Relaxed structures from a DFT study of Al on Hf's site next to interstitial Cu in HfO2 (P21/c)

They can include metastable forms and reference structures, such as a clean host or a free molecule. Learned potentials proposed many of the starting structures, and made any amorphous part.

A periodic cell (AlCuHf47O96, charge +2), relaxed in r2SCAN:
145
Lattice="-4.2421 10.3633 -5.2226 4.2421 10.3633 5.2226 11.0983 -5.1817 -5.2226" pbc="T T T"
Hf 7.74 7.572 -8.927
O 6.171 6.457 -7.948
O 6.678 3.932 -7.72
O 6.668 9.147 -7.727
O 8.471 1.726 -7.008
O 3.383 6.923 -7.012
O 8.446 6.942 -6.996
Hf 5.084 2.814 -6.754
Hf -0.037 7.975 -6.752
Hf 5.108 8.001 -6.752
Hf 7.301 0.214 -6.299
Hf 2.201 5.41 -6.293
Hf 7.31 5.399 -6.319
Hf 2.149 10.501 -6.329
Hf 7.284 10.654 -6.318
O 9.047 4.34 -6.05
O 9.026 -0.858 -6.031
O 3.916 4.331 -6.026
O -1.189 9.49 -6.033
O 3.912 9.531 -6.024
O 9 9.53 -6.022
O 5.746 11.894 -5.435
O 10.866 -3.84 -5.344
O 5.726 1.346 -5.324
O 10.859 1.343 -5.349
O 0.627 6.532 -5.331
O 5.744 6.534 -5.328
O 10.839 6.527 -5.305
O 0.622 11.685 -5.29
O 10.842 11.704 -5.331
Cu 3.589 12.922 -5.261
O 6.226 3.853 -5.109
O 1.144 9.06 -5.111
O 6.228 9.06 -5.109
O 6.377 14.405 -4.92
O 2.996 11.378 -4.473
O 8.017 0.855 -4.356
O 8.04 6.018 -4.402
O 2.94 6.063 -4.401
O -2.191 11.22 -4.398
O 8.011 11.243 -4.41
Hf 9.774 -0.212 -4.149
Hf 4.652 4.979 -4.134
Hf 9.763 4.965 -4.119
Hf -0.504 10.116 -4.126
Hf 4.724 10.127 -4.134
Hf 9.746 10.161 -4.128
Hf 9.784 15.344 -4.142
Hf 6.849 2.413 -3.733
Hf 12.01 2.388 -3.713
Hf 6.888 7.541 -3.703
Hf 1.756 7.566 -3.686
Hf 11.987 7.554 -3.685
Hf 11.969 12.73 -3.697
Hf 6.878 12.799 -3.732
Hf 1.522 12.741 -3.591
O 3.475 13.739 -3.615
O 8.619 3.391 -3.467
O 8.602 -1.7 -3.404
O 3.509 3.445 -3.416
O -1.633 8.601 -3.43
O 8.597 8.624 -3.423
O 3.468 8.722 -3.419
O -1.613 13.808 -3.419
O 8.621 13.831 -3.414
O 10.385 1.286 -2.765
O 5.296 11.622 -2.759
O 5.378 1.249 -2.685
O 0.192 6.43 -2.733
O 5.309 6.439 -2.714
O 10.424 6.405 -2.709
O 0.101 11.584 -2.672
O 10.401 11.619 -2.715
O 5.338 16.817 -2.712
O 5.785 -1.265 -2.5
O 0.686 3.92 -2.504
O 5.82 3.917 -2.483
O 0.673 9.1 -2.494
O 5.813 9.1 -2.507
O 10.901 9.107 -2.489
O 0.658 14.272 -2.472
O 5.702 14.291 -2.457
O 10.836 3.839 -2.429
Al 9.442 2.671 -1.979
O 2.476 12.073 -1.851
O 2.519 1.714 -1.796
O 12.745 1.719 -1.834
O 7.656 6.833 -1.815
O 2.512 6.917 -1.813
O 12.727 6.903 -1.806
O 7.594 12.117 -1.798
O 2.512 17.247 -1.824
O 7.738 1.781 -1.7
Hf -0.904 2.802 -1.529
Hf 4.21 2.809 -1.513
Hf -0.908 7.985 -1.517
Hf 4.223 8.007 -1.521
Hf 9.356 7.986 -1.525
Hf 4.231 13.119 -1.502
Hf -0.959 13.191 -1.461
Hf 1.318 0.212 -1.093
Hf 1.316 5.399 -1.109
Hf 6.43 5.405 -1.097
Hf 11.542 5.352 -1.075
Hf 1.305 10.565 -1.053
Hf 6.466 10.585 -1.099
Hf 1.319 15.762 -1.072
O 3.049 14.655 -0.874
O 8.276 4.116 -0.84
O 3.054 4.326 -0.822
O 13.289 4.314 -0.816
O 3.04 9.498 -0.803
O 8.168 9.489 -0.817
O 4.891 6.505 -0.129
O 9.97 6.531 -0.103
O 4.876 11.696 -0.128
O 5.349 3.835 0.128
O 0.25 3.854 0.104
O 0.247 9.047 0.138
O 5.361 9.02 0.104
O 10.475 9.032 0.117
O 0.222 14.224 0.127
O 5.354 14.204 0.123
O 0.259 19.392 0.108
O 7.215 6.004 0.766
O 2.066 6.056 0.791
O 12.345 6.108 0.789
O 2.081 11.245 0.798
O 7.184 11.221 0.812
O 2.066 16.404 0.796
Hf 3.756 4.983 1.083
Hf 9.012 5.037 1.11
Hf 3.797 10.144 1.089
Hf 8.903 10.142 1.082
Hf 3.788 15.322 1.081
Hf 6.019 7.537 1.507
Hf 11.161 7.567 1.518
Hf 6.012 12.74 1.53
O 7.738 8.616 1.784
O 2.612 8.656 1.802
O 2.613 13.823 1.788
O 4.443 6.425 2.49
O 4.446 11.615 2.492
O 4.94 9.093 2.714
Hf 3.363 7.994 3.697

A periodic cell (AlCuHf47O96, charge +1, net moment 1 μB), relaxed in r2SCAN:
145
Lattice="-4.2421 10.3633 -5.2226 4.2421 10.3633 5.2226 11.0983 -5.1817 -5.2226" pbc="T T T"
Hf 7.743 7.573 -8.927
O 6.173 6.457 -7.951
O 6.681 3.936 -7.726
O 6.662 9.159 -7.724
O 8.474 1.737 -7.011
O 3.38 6.92 -7.014
O 8.449 6.95 -7.003
Hf 5.087 2.816 -6.756
Hf -0.024 7.981 -6.75
Hf 5.105 8.003 -6.749
Hf 7.306 0.216 -6.309
Hf 2.2 5.407 -6.296
Hf 7.308 5.404 -6.325
Hf 2.181 10.536 -6.33
Hf 7.265 10.656 -6.301
O 9.059 4.365 -6.08
O 9.031 -0.857 -6.036
O 3.916 4.329 -6.03
O -1.188 9.494 -6.039
O 3.921 9.518 -6.024
O 9 9.532 -6.028
O 10.865 -3.841 -5.342
O 5.721 1.34 -5.331
O 10.852 1.345 -5.337
O 0.625 6.528 -5.33
O 5.739 6.53 -5.332
O 10.843 6.531 -5.317
O 0.626 11.691 -5.306
O 10.847 11.707 -5.336
O 5.726 11.805 -5.338
Cu 3.7 12.874 -5.235
O 6.224 3.852 -5.12
O 6.232 9.047 -5.105
O 1.141 9.05 -5.116
O 6.38 14.37 -4.931
O 8.018 0.849 -4.392
O 8.041 6.034 -4.414
O 2.937 6.051 -4.399
O -2.187 11.222 -4.4
O 2.96 11.29 -4.424
O 8.035 11.252 -4.41
Hf 9.766 -0.205 -4.141
Hf 4.657 4.974 -4.134
Hf 9.768 4.986 -4.144
Hf -0.482 10.127 -4.133
Hf 4.71 10.13 -4.121
Hf 9.752 10.159 -4.135
Hf 9.776 15.342 -4.144
Hf 6.837 2.385 -3.739
Hf 11.995 2.386 -3.704
Hf 6.882 7.548 -3.703
Hf 1.763 7.564 -3.689
Hf 11.989 7.553 -3.687
Hf 11.975 12.737 -3.7
Hf 6.872 12.782 -3.712
Hf 1.588 12.743 -3.614
O 8.592 3.416 -3.546
O 3.484 13.759 -3.518
O 8.601 -1.705 -3.411
O 3.504 3.445 -3.419
O -1.623 8.607 -3.439
O 8.598 8.631 -3.425
O 3.486 8.667 -3.419
O -1.616 13.815 -3.425
O 8.624 13.826 -3.414
O 5.346 1.245 -2.697
O 10.353 1.312 -2.739
O 0.191 6.433 -2.724
O 5.32 6.427 -2.717
O 10.421 6.416 -2.718
O 0.125 11.595 -2.689
O 5.292 11.614 -2.72
O 10.41 11.621 -2.72
O 5.332 16.807 -2.718
O 5.794 -1.26 -2.498
O 0.681 3.92 -2.496
O 5.817 3.907 -2.492
O 10.806 3.856 -2.454
O 0.682 9.103 -2.498
O 5.812 9.098 -2.499
O 10.906 9.107 -2.495
O 0.666 14.281 -2.482
O 5.735 14.287 -2.451
Al 9.351 2.741 -2.049
O 2.511 1.722 -1.793
O 12.727 1.726 -1.825
O 7.726 1.753 -1.79
O 2.507 6.91 -1.802
O 7.649 6.862 -1.814
O 12.72 6.901 -1.801
O 2.47 12.088 -1.812
O 7.603 12.107 -1.791
O 2.512 17.253 -1.819
Hf -0.908 2.798 -1.524
Hf 4.216 2.81 -1.514
Hf -0.902 7.992 -1.522
Hf 4.231 7.986 -1.52
Hf 9.353 7.99 -1.526
Hf 4.22 13.142 -1.502
Hf -0.946 13.198 -1.481
Hf 1.321 0.212 -1.092
Hf 11.524 5.347 -1.076
Hf 1.314 5.399 -1.098
Hf 6.486 5.374 -1.101
Hf 1.316 10.568 -1.064
Hf 6.452 10.585 -1.089
Hf 1.322 15.765 -1.075
O 8.3 4.171 -0.879
O 3.049 4.324 -0.819
O 13.283 4.317 -0.82
O 3.05 9.496 -0.809
O 8.165 9.492 -0.815
O 3.047 14.671 -0.841
O 4.904 6.495 -0.129
O 9.976 6.531 -0.106
O 4.87 11.698 -0.112
O 5.353 3.838 0.123
O 0.243 3.855 0.112
O 0.247 9.044 0.13
O 5.362 9.015 0.109
O 10.475 9.033 0.113
O 0.227 14.223 0.12
O 5.354 14.208 0.129
O 0.254 19.394 0.105
O 7.219 6.003 0.772
O 2.062 6.055 0.801
O 12.337 6.099 0.792
O 2.071 11.231 0.808
O 7.179 11.218 0.82
O 2.061 16.405 0.807
Hf 3.77 4.983 1.077
Hf 9 5 1.098
Hf 3.796 10.141 1.089
Hf 8.9 10.138 1.083
Hf 3.787 15.325 1.089
Hf 6.023 7.529 1.504
Hf 11.149 7.562 1.517
Hf 6.007 12.739 1.532
O 7.741 8.613 1.785
O 2.602 8.652 1.801
O 2.614 13.817 1.792
O 4.44 6.431 2.488
O 4.44 11.613 2.499
O 4.934 9.094 2.714
Hf 3.356 7.994 3.695

A periodic cell (AlCuHf47O96), relaxed in r2SCAN:
145
Lattice="-4.2421 10.3633 -5.2226 4.2421 10.3633 5.2226 11.0983 -5.1817 -5.2226" pbc="T T T"
Hf 7.747 7.573 -8.927
O 6.172 6.46 -7.95
O 6.684 3.941 -7.731
O 6.66 9.166 -7.718
O 8.479 1.745 -7.014
O 3.374 6.923 -7.009
O 8.459 6.949 -7.014
Hf 5.091 2.819 -6.758
Hf -0.012 7.988 -6.747
Hf 5.101 8.005 -6.742
Hf 7.309 0.217 -6.318
Hf 2.195 5.404 -6.302
Hf 7.306 5.41 -6.33
Hf 2.216 10.586 -6.333
Hf 7.271 10.643 -6.287
O 9.062 4.376 -6.095
O 9.031 -0.856 -6.033
O 3.91 4.325 -6.037
O -1.189 9.497 -6.045
O 3.934 9.522 -6.017
O 9.012 9.525 -6.034
O 10.864 -3.84 -5.336
O 5.715 1.332 -5.343
O 10.839 1.349 -5.32
O 0.619 6.52 -5.33
O 5.73 6.52 -5.336
O 10.849 6.529 -5.333
O 0.634 11.7 -5.335
O 10.854 11.708 -5.343
O 5.765 11.707 -5.244
O 6.216 3.853 -5.135
O 1.131 9.034 -5.117
O 6.236 9.023 -5.099
Cu 4.086 12.744 -5.073
O 6.398 14.349 -4.942
O 8.017 0.85 -4.423
O 2.926 6.038 -4.399
O 8.044 6.049 -4.427
O -2.18 11.226 -4.405
O 2.904 11.192 -4.365
O 8.071 11.258 -4.408
Hf 9.77 4.996 -4.159
Hf 9.756 -0.193 -4.124
Hf 4.654 4.972 -4.137
Hf -0.457 10.14 -4.141
Hf 4.689 10.114 -4.096
Hf 9.763 10.154 -4.14
Hf 9.771 15.343 -4.146
Hf 6.818 2.364 -3.747
Hf 11.964 2.386 -3.685
Hf 6.878 7.547 -3.7
Hf 1.759 7.559 -3.692
Hf 11.99 7.551 -3.691
Hf 1.676 12.748 -3.665
Hf 11.984 12.746 -3.703
Hf 6.875 12.767 -3.688
O 8.554 3.446 -3.588
O 8.595 -1.703 -3.407
O 3.49 3.448 -3.425
O -1.615 8.619 -3.443
O 3.501 8.605 -3.419
O 8.598 8.637 -3.425
O -1.622 13.821 -3.431
O 3.456 13.828 -3.423
O 8.627 13.824 -3.412
O 5.304 1.248 -2.718
O 10.313 1.336 -2.7
O 0.185 6.437 -2.713
O 5.323 6.418 -2.719
O 10.418 6.426 -2.73
O 0.156 11.613 -2.715
O 5.282 11.606 -2.681
O 10.421 11.623 -2.725
O 5.328 16.796 -2.726
O 5.8 -1.248 -2.494
O 0.674 3.921 -2.486
O 5.803 3.905 -2.51
O 10.766 3.873 -2.466
O 0.688 9.107 -2.499
O 5.807 9.094 -2.488
O 10.909 9.106 -2.5
O 0.671 14.292 -2.497
O 5.756 14.276 -2.449
Al 9.236 2.817 -2.058
O 7.681 1.739 -1.864
O 2.501 1.729 -1.789
O 12.716 1.728 -1.816
O 2.497 6.905 -1.789
O 7.642 6.88 -1.815
O 12.716 6.898 -1.8
O 2.476 12.1 -1.793
O 7.61 12.097 -1.784
O 2.514 17.254 -1.816
Hf -0.913 2.798 -1.515
Hf 4.218 2.814 -1.52
Hf -0.899 8.001 -1.523
Hf 4.232 7.963 -1.513
Hf 9.347 7.992 -1.527
Hf -0.92 13.196 -1.507
Hf 4.213 13.163 -1.489
Hf 1.322 0.212 -1.091
Hf 6.522 5.343 -1.103
Hf 11.511 5.345 -1.079
Hf 1.308 5.4 -1.081
Hf 1.327 10.578 -1.081
Hf 6.439 10.583 -1.077
Hf 1.324 15.765 -1.082
O 8.291 4.21 -0.905
O 3.04 4.324 -0.815
O 13.279 4.321 -0.821
O 3.057 9.495 -0.816
O 8.159 9.491 -0.812
O 3.039 14.678 -0.802
O 4.902 6.49 -0.122
O 9.982 6.531 -0.113
O 4.863 11.698 -0.091
O 5.354 3.844 0.11
O 0.232 3.859 0.123
O 0.245 9.043 0.126
O 5.36 9.012 0.117
O 10.474 9.033 0.111
O 0.237 14.217 0.112
O 5.35 14.21 0.136
O 0.25 19.397 0.103
O 7.223 6.013 0.768
O 2.051 6.056 0.817
O 12.334 6.099 0.796
O 2.067 11.226 0.809
O 7.171 11.215 0.827
O 2.058 16.409 0.816
Hf 3.779 4.983 1.075
Hf 8.981 4.962 1.075
Hf 3.789 10.137 1.091
Hf 8.897 10.135 1.086
Hf 3.783 15.328 1.1
Hf 6.026 7.523 1.503
Hf 11.137 7.56 1.519
Hf 5.999 12.737 1.538
O 7.741 8.612 1.789
O 2.583 8.654 1.806
O 2.611 13.816 1.803
O 4.435 6.44 2.487
O 4.43 11.61 2.507
O 4.926 9.094 2.715
Hf 3.35 7.994 3.693
